Simulation summary

* gallium(III) phosphide (GaP), O_P–V_Ga complex, charge -1, spin 1/2, about C1 symmetry, nucleus: P with 3 Ga at 2.32 to 2.36 Å, 3.44 Å from the atom with the most spin: DD-PBE0 on HSE06 geometries (remark: the isotropic part lacks core polarization) ³¹P isotropic hyperfine interaction a_iso 406 MHz, axial hyperfine parameter b of phosphorus-31 (with A∥ = a + 2b) 88.0 MHz